Computed values

At the harmonic transition-state theory on RPBE//rev-vdW-DF2 level, CH2C_ads → CHC_ads + H_ads on aluminum-terminated Ni2Al3(10-11) shows a log10 kf(200 °C) in s⁻¹ of -3.6, a log10 kf(300 °C) in s⁻¹ of -0.7, a log10 kf(400 °C) in s⁻¹ of 1.4 and a log10 of the backward rate constant in site⁻¹ s⁻¹ at 300 °C and unit coverages of 3.6. According to RPBE + harmonic transition-state theory on rescaled r²SCAN geometries and vibrations, P migration by the interstitial mechanism in WC [P-6m2] (at rest P takes a site of C and pushes that atom out, in the slowest direction, along [001]) (remark: not checked against measurements; the small cell strains the interstitial, raising its energy; the small cell strains the saddle, raising its energy; the barrier within one plane is at rougher settings; one saddle of the network is mostly a move of host atoms, with an assumed prefactor; one hop wasn't confirmed by a DFT saddle, so a barrier may be higher; most of the impurity would be trapped at vacancies, so a measured diffusivity would be lower) has a log10 of the diffusion coefficient in m²/s at 100 °C of -66.9, a log10 of the diffusion coefficient in m²/s at 400 °C of -40.1, a log10 of the diffusion coefficient in m²/s at 800 °C of -27.7, a diffusion Ea (local Arrhenius slope, 400 °C) of 4.44 eV and a log10 of the diffusion pre-exponential factor D0 (m²/s) at 400 °C of -6.8. At the PBE0-D3(BJ)//ωB97X-D3(BJ) level, VCl4 + H2O2 → V(OOH)Cl3 + HCl (gas-phase protonolysis) (remark: the same calculation in ωB97M-V missed its lab check on activation energies) shows an enthalpy of the doublet transition state relative to the separated reactants at 298 K of 15.3 kJ/mol. At the r²SCAN+rVV10 level, the ligand transfer O* + COF2 → O-COF* + F*, which hands F to a top Ti atom (originally bonded to 5 O) on clean rutile TiO2(110) surface (1.15 nm² cell) (remark: sensitive to the slab's thickness) shows a bond distance of the new F–Ti bond in the final state of 1.76 Å and a bond distance of the new C–O bond in the final state of 1.27 Å.